First-principles data

r²SCAN+D4 run on TlLiS (No. 156), shear strain of +2.25% between the [0001] and [1-100] directions finished: lowest optical phonon frequency at Γ (imaginary shown as negative) = 101.9 cm⁻¹, average ε∞ = 6.225, isotropically averaged refractive index n(λ → ∞) = 2.495
r2SCAN run on NiK2Sr2O2Se2 (No. 139) (remark: doubtful) finished: lowest optical phonon frequency at Γ (imaginary shown as negative) = -40.10 cm⁻¹
AM05 run on LiZnNO4 (I-4) finished: lowest optical phonon frequency at Γ (imaginary shown as negative) = 115.8 cm⁻¹
LDA run on CaO4 (No. 10) finished: lowest optical phonon frequency at Γ (imaginary shown as negative) = 73.36 cm⁻¹